First-principles data

With PBEsol ΔSCF on r2SCAN+rVV10 geometries, we obtain for a surface Co atom (bonded to 7 Si, and to Cl of the adsorbate; 0.5 Å below the adsorbate-free surface's top heavy atom) beside reacted GaCl3 (split into Cl2Ga (on Co and Si) and Cl (on Co and Si)) on clean CoSi2(111) surface with Si–Co–Si trilayer termination (coverage = 0.91/nm2) (remark: its lab check passed, but had no case like this; other products may be lower) a Co 2p3/2 chemical shift referenced to the substrate's own Co 2p3/2 line of -0.22 eV.
With RPBE ΔSCF on r2SCAN+rVV10 geometries, we obtain for a surface Co atom (bonded to 9 Co, and to 2 C and Mo of the adsorbate; 0.3 Å above the adsorbate-free surface's top heavy atom) beside intact adsorbed Mo(C6H6)2 on bare Co(0001) slab (coverage = 1.19/nm2) (remark: its lab check passed, but had no case like this; partly dissociated, with a bond stretched by over 18%; about the mean of a spin-split line) a Co 2p3/2 chemical shift referenced to the substrate's own Co 2p3/2 line of -0.12 eV.
Calculations on a Co atom (in C11H10Co2O5; bonded to 5 C, and to Al of the surface) of the adsorbed product of the step CCTBA → CO* + C11H10Co2O5* (CCTBA dissociates at its Co-C bond) on bare Al(111) (coverage 0.91 per nm²) with r2SCAN ΔSCF on r2SCAN+rVV10 geometries (remark: not checked against measurements; the product may have lower forms; less sure for a transition metal in a compound) yield a core-level Co 2p3/2 binding-energy shift (relative to Co bonded to 5 C and Co in gaseous CCTBA, after adding the adsorbate-free surface's work function) of -2.39 eV, an initial-state part of the Co 2p3/2 shift (relative to Co bonded to 5 C and Co in gaseous CCTBA, after adding the adsorbate-free surface's work function) of -0.22 eV and a final-state (screening) part of the Co 2p3/2 shift (relative to Co bonded to 5 C and Co in gaseous CCTBA, after adding the adsorbate-free surface's work function) of -2.17 eV.
With HSE06 ΔSCF on r2SCAN+rVV10 geometries, we obtain for a Co atom (bonded to 7 C, and to Ge of the surface) of intact adsorbed CoCp(CO)2 on adsorbate-free Ge(100) with buckled Ge-Ge dimers in a p(2×2) arrangement (coverage = 0.78/nm2) (remark: not checked against measurements; less sure, as electrons probably drifted into a level that the hole pulls down; less sure for a transition metal in a compound) a Co 2p3/2 chemical shift referenced to Co bonded to 7 C in gaseous cyclopentadienylcobalt dicarbonyl of -0.35 eV.